DFT results

[AM05] RhAg₄ (I4/m, tetragonal): DOS within ~0.4 eV of E_F = 0.630 states/eV per atom